DFT results

compound	symmetry	method	elastic stiffness constant C44 [GPa]	Poisson's ratio (Hill)	polycrystalline longitudinal sound velocity [km s⁻¹]	polycrystalline transverse sound velocity [km s⁻¹]	Debye temperature (elastic) [K]
SnPbMgSe3	P3m1, #156	PET-OMAD-S (machine-learned potential)	38.27	0.294	3.649	1.972	223.9